First-principles data

| crystal | space group | functional | energy of mixing from Nb2W2S7Se and V2W2S7Se in the Pm structure [meV/atom] |
|---|---|---|---|
| NbVW2S7Se | Pm | PBE+D3(BJ) | 8.862 |